Simulation summary

PET-MAD-S 1.6 (machine-learned potential) gives Ga5AlP4As2 (space group P3m1) a shear modulus (Hill average) of 45.41 GPa, a Young's modulus (Hill average) of 112.8 GPa, an elastic constant C11 of 138.3 GPa, an elastic constant C12 of 47.43 GPa, an elastic constant C13 of 26.64 GPa and an elastic constant C33 of 177.2 GPa.

PET-OMAD-S+D3(BJ) (machine-learned potential) gives CsKCa2Sb2 (space group P4mm) a shear modulus (Hill average) of 9.73 GPa, a Young's modulus (Hill average) of 25.50 GPa, an elastic constant C11 of 42.82 GPa, an elastic constant C12 of 9.88 GPa, an elastic constant C13 of 15.42 GPa and an elastic constant C33 of 34.18 GPa.

MACE-MPA-0 (machine-learned potential) gives Mg2LiAlSe4 (space group Cm) a shear modulus (Hill average) of 16.63 GPa, a Young's modulus (Hill average) of 43.70 GPa, a Poisson's ratio (Hill average) of 0.314, a longitudinal speed of sound in a polycrystal of 4.351 km/s, a transverse speed of sound in a polycrystal of 2.265 km/s and an elastic Debye temperature of 256.3 K.

rVV10 gives BaSrPb4As4 (space group P2/m) a shear modulus (Hill average) of 20.47 GPa, a Young's modulus (Hill average) of 51.31 GPa, a Poisson's ratio (Hill average) of 0.253, a longitudinal speed of sound in a polycrystal of 2.984 km/s, a transverse speed of sound in a polycrystal of 1.715 km/s and an elastic Debye temperature of 178.1 K.

SevenNet-0 (machine-learned potential) gives Ni2Zn2Ge (space group P-3m1) a shear modulus (Hill average) of 35.71 GPa, a Young's modulus (Hill average) of 97.93 GPa, an elastic constant C11 of 184.6 GPa, an elastic constant C12 of 119.3 GPa, an elastic constant C13 of 87.55 GPa and an elastic constant C33 of 184.6 GPa.

PET-OMat-S (machine-learned potential) predicts that ScGaAl3N5 (space group Imm2) has a shear modulus (Hill average) of 88.40 GPa, a Young's modulus (Hill average) of 226.5 GPa, a Poisson's ratio (Hill average) of 0.281, a longitudinal speed of sound in a polycrystal of 8.743 km/s, a transverse speed of sound in a polycrystal of 4.825 km/s and an elastic Debye temperature of 706.8 K.

PBEsol predicts that InSbSe2 (space group R-3m) has a shear modulus (Hill average) of 22.31 GPa, a Young's modulus (Hill average) of 57.75 GPa, an elastic constant C11 of 81.43 GPa, an elastic constant C12 of 27.92 GPa, an elastic constant C13 of 38.91 GPa and an elastic constant C33 of 52.48 GPa.

PET-OMat-S (machine-learned potential) gives TaPt (space group P4/nmm) a shear modulus (Hill average) of 81.52 GPa, a Young's modulus (Hill average) of 218.3 GPa, an energy relative to the P4/mmm structure of 25.98 meV/atom and a Poisson's ratio (Hill average) of 0.339.